Calculated properties

[r²SCAN] Hg2OS (Cm): mean distance from the Hg site to its first shell of neighbours = 2.321 Å
[r²SCAN] Sr2MnHgO2Se2 (Cm): mean distance from the Hg site to its first shell of neighbours = 2.166 Å
[r²SCAN] HgCd2STe2 (Cm): mean distance from the Hg site to its first shell of neighbours = 2.592 Å